SiMe3(NHSiMe3) adsorbed on chlorinated rutile TiO2(110), with 2.6 terminal Cl and 2.6 bridging Cl per nm², 0.87 intact molecules per nm² / r2SCAN+rVV10 / net Bader charge on the adsorbate: 0.09 e / vacuum level shift on adsorption: -0.41 eV
NiCp2 adsorbed on TiN(111), with a full layer of NH in the places of the next N, 1.08 intact molecules per nm² / r2SCAN+rVV10 (remark: an idealized termination) / net Bader charge on the adsorbate: -0.01 e / work function change on adsorption: 0.01 eV / magnitude of the adsorbate's Hirshfeld spin moment: 1.99 μB
CH3NC adsorbed on Al/Ru-terminated RuAl(110) / rev-vdW-DF2 / net Bader charge on the adsorbate: -0.52 e / work function change on adsorption (one adsorbate per 1.01 nm²): -0.63 eV / highest harmonic wavenumber of the adsorbate: 3016 cm-1
pyridine adsorbed on Si(111), with one OH on each top Si atom, 0.87 intact molecules per nm² / r2SCAN+rVV10 (remark: an idealized termination; some Bader basins are ill defined) / net Bader charge on the adsorbate: 0.08 e
EtOH adsorbed on bare Ge(111), with adatoms and rest atoms (2×2), 0.60 intact molecules per nm² / r2SCAN+rVV10 / net Bader charge on the adsorbate: -0.01 e / vacuum level shift on adsorption: -0.18 eV
Cu(Me-amd) adsorbed on Al-terminated θ-CuAl2(001) precovered with 16.4 H per nm², 1.46 nm² cell, Me-amd: N,N'-dimethylacetamidinate / rev-vdW-DF2 (remark: the surface itself rearranges; the layer rearranges into a higher form than its reference, and a lower one may exist; an adsorbed state may be short-lived; it may split as it lands; the search may have missed a lower arrangement of the layer; may include a further rebuilding of the surface) / net Bader charge on the adsorbate: -0.80 e / work function change on adsorption: -1.04 eV / highest harmonic wavenumber of the adsorbate: 3086 cm-1
SiH3SiH2 adsorbed on Ru(0001) precovered with 1.3 hfac per nm², 1.59 nm² cell, hfac: hexafluoroacetylacetonate / rev-vdW-DF2 (remark: a bond is so stretched that an adsorbate may be little more than its pieces; an adsorbed state may be short-lived) / net Bader charge on the adsorbate: 0.70 e / work function change on adsorption: -0.24 eV / highest harmonic wavenumber of the adsorbate: 2143 cm-1
SiH₂Cl adsorbed on the Co/Si-terminated (100) surface of CoSi precovered with 1.3 iPr-amd per nm², 1.56 nm² cell, iPr-amd: N,N'-diisopropylacetamidinate / rev-vdW-DF2 / net Bader charge on the adsorbate: -0.18 e / work function change on adsorption: 0.07 eV / highest harmonic wavenumber of the adsorbate: 2099 cm-1
Pt(CO) adsorbed on a PtSi(011) slab (axes b < a < c), Si-terminated and precovered with 5.1 Cl per nm², surface cell area 1.58 nm² / rev-vdW-DF2 (remark: the surface itself rearranges) / net Bader charge on the adsorbate: -0.52 e / work function change on adsorption: 0.09 eV / highest harmonic wavenumber of the adsorbate: 2031 cm-1
ZrCl₄(ads) on clean Ag(111), 0.87 intact molecules per nm² / r2SCAN+rVV10 / net Bader charge on the adsorbate: -0.29 e / work function change on adsorption: 0.59 eV
AlH(dmap) adsorbed on Al-terminated Ni2Al3(10-11), dmap: 1-dimethylamino-2-propoxide / rev-vdW-DF2 / net Bader charge on the adsorbate: -0.77 e / work function change on adsorption (one adsorbate per 1.21 nm²): -1.52 eV / highest harmonic wavenumber of the adsorbate: 3033 cm-1
atomic C adsorbed on Al/Co-terminated CoAl(110) precovered with 6.6 O per nm², 0.91 nm² cell / rev-vdW-DF2 / net Bader charge on the adsorbate: -1.31 e / work function change on adsorption: 0.04 eV / highest harmonic wavenumber of the adsorbate: 671 cm-1
CH₃-precovered Mo(321) (7.2 CH₃ per nm²) with adsorbed CH₂, surface cell area 1.11 nm² / rev-vdW-DF2 (remark: the search may have missed a lower arrangement of the layer) / net Bader charge on the adsorbate: -0.81 e / work function change on adsorption: -0.04 eV / highest harmonic wavenumber of the adsorbate: 2979 cm-1
atomic O adsorbed on Si-terminated tetragonal WSi2(112) precovered with 12.9 O per nm², 1.24 nm² cell / rev-vdW-DF2 (remark: the surface itself rearranges; the layer rearranges into a higher form than its reference, and a lower one may exist; may include a further rebuilding of the surface) / net Bader charge on the adsorbate: -1.62 e / work function change on adsorption: 0.08 eV / highest harmonic wavenumber of the adsorbate: 801 cm-1
SiH₂I adsorbed on the Si-terminated CoSi₂(111) surface pre-covered by 5.4 Co nm⁻², surface cell area 1.12 nm² / rev-vdW-DF2 / net Bader charge on the adsorbate: 0.06 e / work function change on adsorption: 0.06 eV / highest harmonic wavenumber of the adsorbate: 1480 cm-1
NH-precovered Ir(111) (5.8 NH per nm²) with adsorbed IrH(CO)₄, surface cell area 1.03 nm² / rev-vdW-DF2 (remark: the layer rearranges into a higher form than its reference, and a lower one may exist; an adsorbed state may be short-lived) / net Bader charge on the adsorbate: -0.48 e / work function change on adsorption: 0.95 eV / highest harmonic wavenumber of the adsorbate: 2026 cm-1
AlI2 adsorbed on Al-terminated D023-ZrAl3(110) / rev-vdW-DF2 (remark: some starts fell apart, so it may be short-lived) / net Bader charge on the adsorbate: -0.70 e / work function change on adsorption (one adsorbate per 1.47 nm²): 0.16 eV / highest harmonic wavenumber of the adsorbate: 315 cm-1
HfHCl₂ on Hf/N-terminated HfN(100) / rev-vdW-DF2 / net Bader charge on the adsorbate: -0.56 e / work function change on adsorption (one adsorbate per 1.03 nm²): 0.42 eV / highest harmonic wavenumber of the adsorbate: 1383 cm-1
acetic acid adsorbed on AlN(10-10), with one F on each top Al and one H on each top N, coverage 1.08 per nm², intact / r2SCAN+rVV10 / net Bader charge on the adsorbate: 0.02 e / vacuum level shift on adsorption: -0.73 eV
Ni(acac)2 adsorbed on Al/Ni-terminated NiAl(110) precovered with 1.2 acac per nm², 1.64 nm² cell, acac: acetylacetonate / rev-vdW-DF2 / net Bader charge on the adsorbate: -2.20 e / work function change on adsorption: -0.37 eV
HBr on fluorinated cubic bixbyite Y₂O₃(111) at 9.3 F nm⁻², 0.52 intact molecules per nm² / r2SCAN+rVV10 (remark: partly dissociated, with a bond stretched by over 18%; one of several forms of this termination; at best metastable, as a reacted form is lower in r2SCAN+rVV10; a bond of the surface opens) / net Bader charge on the adsorbate: -0.06 e / vacuum level shift on adsorption: 0.31 eV
CH₃C(CH)CH₂ on η2-CuAl(001) with mixed Al/Cu termination (cell axes ordered b < c < a) / rev-vdW-DF2 / net Bader charge on the adsorbate: -1.46 e / work function change on adsorption (one adsorbate per 1.23 nm²): -0.20 eV / highest harmonic wavenumber of the adsorbate: 3020 cm-1
RhCl adsorbed on the AlCl-precovered (5.9 nm⁻²), Al/Rh-terminated RhAl(110) surface, surface cell area 1.01 nm² / rev-vdW-DF2 (remark: an adsorbed state may be short-lived) / net Bader charge on the adsorbate: -2.13 e / work function change on adsorption: 0.22 eV / highest harmonic wavenumber of the adsorbate: 313 cm-1
HCOO(ads) on Cl-precovered Rh(211) with an Cl areal density of 5.6 × 10^14 cm⁻², surface cell area 1.07 nm² / rev-vdW-DF2 / net Bader charge on the adsorbate: -0.50 e / work function change on adsorption: -0.25 eV / highest harmonic wavenumber of the adsorbate: 2947 cm-1
adsorbed cyclic CH(SiCl)CHCHCHCH on the Ti₅Si₃(0001) surface exposing both Si and Ti / rev-vdW-DF2 (remark: the program warned about an electronic state; some starts fell apart, so it may be short-lived) / net Bader charge on the adsorbate: -1.81 e / work function change on adsorption (one adsorbate per 1.44 nm²): -0.21 eV / highest harmonic wavenumber of the adsorbate: 3047 cm-1
RuO₄ at the clean hexagonal La₂O₃(0001) surface, 0.83 intact molecules per nm² / r2SCAN+rVV10 / net Bader charge on the adsorbate: -0.34 e / vacuum level shift on adsorption: 0.68 eV
ZnEt2 adsorbed on diamond(111), with one H on each top C atom, 1.14 intact molecules per nm² / r2SCAN+rVV10 / net Bader charge on the adsorbate: -0.02 e / vacuum level shift on adsorption: 0.00 eV
Mo(CH3C(CH2)(CH3)N)((CH3)3CN)(N(CH3)2)2 adsorbed on Mo/Si-terminated tetragonal MoSi2(110) / rev-vdW-DF2 / net Bader charge on the adsorbate: -1.70 e / work function change on adsorption (one adsorbate per 1.61 nm²): -0.82 eV / highest harmonic wavenumber of the adsorbate: 3076 cm-1
clean alpha-phase Al₂O₃(11̄02) substrate after CO adsorption, 0.82 intact molecules per nm² / r2SCAN+rVV10 / net Bader charge on the adsorbate: -0.04 e / vacuum level shift on adsorption: -0.24 eV
Rh(PF₃)₂ adsorbed on a MnP-type RhSi(011) slab (axes b < a < c), Si-terminated and precovered with 12.6 Si per nm², surface cell area 1.58 nm² / rev-vdW-DF2 (remark: the search may have missed a lower arrangement of the layer) / net Bader charge on the adsorbate: -0.63 e / work function change on adsorption: 0.20 eV / highest harmonic wavenumber of the adsorbate: 842 cm-1
Me3SiNMe2/bare GaSb(110), 0.63 intact molecules per nm² / r2SCAN+rVV10 / net Bader charge on the adsorbate: 0.04 e / vacuum level shift on adsorption: -0.84 eV
I* on Si-terminated NbSi₂(101̄2) pre-covered with 13.7 Si nm⁻², surface cell area 1.53 nm² / rev-vdW-DF2 (remark: the surface itself rearranges; the layer has a lower arrangement that the search missed) / net Bader charge on the adsorbate: -0.47 e / work function change on adsorption: 0.21 eV / highest harmonic wavenumber of the adsorbate: 138 cm-1